Simulation summary

| crystal | space group | case | method | remark | formation energy with Fermi level at valence band top (charge +2) [eV] | formation energy with Fermi level at valence band top (charge +1) [eV] | formation energy with Fermi level at valence band top (charge 0) [eV] |
|---|---|---|---|---|---|---|---|
| BaZn(BO3)F | P-6 | O vacancy, in the growth that favours it most | r2SCAN with HSE06 band edges | further charges may be stable | -3.61 | -0.29 | 2.27 |